Calculated properties

TlNa₂KBrCl₃ (space group Pm, monoclinic); HSE; minimum first-shell distance around Br: 2.998 Å; first-shell Br bond distance (max.): 3.260 Å
ordered BBr₀.₅I₂.₅ (space group Pm, monoclinic); HSE06+D3; minimum first-shell distance around Br: 1.895 Å; first-shell Br bond distance (max.): 1.895 Å
PdCsBr₃ (space group C2/m, monoclinic); r²SCAN; minimum first-shell distance around Br: 2.425 Å; first-shell Br bond distance (max.): 2.469 Å
Ba₂CN₂BrI (space group Cm, monoclinic); r²SCAN; minimum first-shell distance around Br: 3.269 Å; first-shell Br bond distance (max.): 3.280 Å